Calculated properties

With r2SCAN, we obtain for Ag5AuCd4 [P-1] a r2SCAN product λ⟨ω²⟩ of EPC constant and mean square phonon frequency of 33 meV² and a logarithmic moment ω_log of the Eliashberg spectral function at the r2SCAN level of 8.8 meV.
Calculations on Al2Zr5C3 [R-3m, No. 166] with r2SCAN yield a r2SCAN product λ⟨ω²⟩ of EPC constant and mean square phonon frequency of 293 meV² and a logarithmic moment ω_log of the Eliashberg spectral function at the r2SCAN level of 17.6 meV.
With r2SCAN, we obtain for Pt5Ge [C2/m, No. 12] a r2SCAN product λ⟨ω²⟩ of EPC constant and mean square phonon frequency of 48 meV² and a logarithmic moment ω_log of the Eliashberg spectral function at the r2SCAN level of 9.8 meV.
Calculations on CaGaN [P4/nmm] with r2SCAN yield a r2SCAN product λ⟨ω²⟩ of EPC constant and mean square phonon frequency of 208 meV² and a logarithmic moment ω_log of the Eliashberg spectral function at the r2SCAN level of 16.4 meV.
Calculations on La4Ge2Cl3 [P-3m1, No. 164] with r2SCAN yield a r2SCAN product λ⟨ω²⟩ of EPC constant and mean square phonon frequency of 63 meV² and a logarithmic moment ω_log of the Eliashberg spectral function at the r2SCAN level of 12.6 meV.
With r2SCAN, we obtain for Ti2ZrO [Cmmm, No. 65] a r2SCAN product λ⟨ω²⟩ of EPC constant and mean square phonon frequency of 286 meV² and a logarithmic moment ω_log of the Eliashberg spectral function at the r2SCAN level of 25.9 meV.
Calculations on CaBa2Ge2N2 [P21/m, No. 11] with r2SCAN yield a r2SCAN product λ⟨ω²⟩ of EPC constant and mean square phonon frequency of 200 meV² and a logarithmic moment ω_log of the Eliashberg spectral function at the r2SCAN level of 17.6 meV.